hexagonal Sc2Ta2Al3 (P6/mmm), +0.5% biaxial strain in the (0001) plane by PET-OMat-S (machine-learned potential) -> volume 18.5 Å³/atom
monoclinic GaB4P5 (Cm) by PET-OMAD-S (machine-learned potential) (remark: without LO-TO splitting) -> highest zone-center phonon 757 cm-1
orthorhombic SnPbGe2 (Pmm2) by PET-OMAD-S (machine-learned potential) -> lowest optical phonon at the zone centre (negative if imaginary) 33.92 cm⁻¹
MgCd2ZnS4 (P3m1), +1.6% uniaxial strain along [11-20] by PET-OMat-S (machine-learned potential) -> volume 24.0 Å³/atom
Mo2SeTe3 (Imm2), +1% biaxial strain in the (010) plane by DFT (LDA) -> volume 23.7 Å³/atom
orthorhombic Mo3WS8 (Imm2), +0.5% uniaxial strain along [100] by PBE+D3(BJ) -> hole mass (harmonic mean over directions) 0.688 m_e, energy relative to the unstrained cell 0.261 meV/atom, uniaxial stress, positive in tension 1.096 GPa
monoclinic Sc2AlInN4 (Cm) by PET-OMat-S (machine-learned potential) -> formation energy -1.13 eV/atom
hexagonal Ta6GaSn (P-6m2) by DFT (LDA) -> computed band gap 0.00 eV
α-quartz germanium dioxide by PBE0@PBE -> computed smallest direct gap 5.911 eV [expt.: band gap = 6.6 eV (hexagonal, quartz type)]
trigonal Ga3AlN3P (P3m1) by DFT (PBEsol) -> formation energy -0.58 eV/atom
monoclinic SnGeSi2O8 (P2/m), +1% uniaxial strain along [010] by DFT (PBE) -> computed band gap 2.05 eV
MgPb2S2Se (Imm2) by DFT (PBE) -> longest distance from Pb to its first shell of neighbours 3.162 Å